monoclinic hafnium oxide [P21/c], point defect Nb_Hf, defect charge +1, conc. 1E20 cm-3, w/o free-carrier scattering, directional avg.; PBEsol (partly with r²SCAN force constants) + T-matrix and Boltzmann transport (remark: the same calculation in r2SCAN missed its lab check on dopants that give free carriers; the host's anharmonic force constants fit less well than usual); lattice thermal conductivity at 300 K (with only the defect's mass change): 12.7 W/(m K)
water-solvated [In(C2O4)(OH)(H2O)3] complex, octahedral, singlet, ligand bound by 2 carboxyl O; ligand, in any protonation state: oxalate; B3LYP-D4/C-PCM with no outer waters; highest harmonic wavenumber: 3811 cm-1
polar Pca2₁ phase of HfO2 with 3.12 cat.% Pb and compensating vacancies on 1.56% of O sites, fully relaxed Hf31PbO63 supercell, one special quasi-random structure; r²SCAN+rVV10; effective coordination number of Pb: 5.9; mean bond length of Pb: 2.418 Å; effective coordination number of Hf: 6.7; mean bond length of Hf: 2.129 Å; effective coordination number of O: 3.4; mean bond length of O: 2.130 Å
Zr at the Σ11 (332)[1-10] STGB in bcc Mo, substituted for the most compressed Mo atom, one solute atom per 0.93 nm² of grain boundary; DFT (r2SCAN) (remark: this method missed its lab check); segregation energy from a substitutional site in bulk Mo (negative if bound): 0.18 eV
low-density non-crystalline InGaZnO4 (mass density 5.24 g/cm³), Ga atom (bonded to 4 O at 1.84 to 1.86 Å), undefected host, quenched structure no. 4; HSE06 on r²SCAN geometries (remark: such values missed their lab check; a learned potential made the glass); quadrupole coupling C_Q of ⁷¹Ga: 8.5 MHz
amorphous mixed oxide of indium, gallium and zinc in the atomic proportions 3:2:1, O atom (bonded to 3 Ga; 2.39 Å from the defect) at an O vacancy holding one H (charge -1; as H on metal; the missing O was bonded to 2 In and 2 Ga; nearest metals In at 2.0 Å, In at 2.3 Å, Ga at 2.3 Å, Ga at 2.3 Å and In at 2.9 Å); LAK on r²SCAN geometries (remark: such values missed their lab check; a learned potential made the glass; it may ionize in a larger cell; metals trap two of the electrons, and in HSE06 such forms are almost never as stable as charge +1); quadrupole coupling C_Q of ¹⁷O: 5.05 MHz
Al0.25Ga0.75N/SiO2 heterostructure formed on the polar surfaces of Al0.25Ga0.75N, N atom (bonded to 2 Al at 1.90 to 1.92 Å and 2 Ga at 1.98 to 2.00 Å; 3.2 Å into the Al0.25Ga0.75N from the interface at the N face (000-1) of Al0.25Ga0.75N) in a stack; PBEsol ΔSCF on HSE06 geometries (remark: atoms' shifts narrowly missed their lab check; one small model of the interface); core-level N 1s binding-energy shift (relative to the mean line inside the Al0.25Ga0.75N): 0.09 eV; initial-state part of the N 1s shift (relative to the mean line inside the Al0.25Ga0.75N): 0.01 eV; final-state (screening) part of the N 1s shift (relative to the mean line inside the Al0.25Ga0.75N): 0.08 eV
bare Rh(111) surface, ordered monolayer of the phosphonic acid C12H27O3P (R-PO(OH)2 → RPO3H* + ½ H2, R = dodecyl), coverage 3.22 molecules nm⁻², 1 per surface cell; rev-vdW-DF2 (remark: this kind of calculation missed its lab check; such changes were mostly too negative); change in work function on coating: -1.41 eV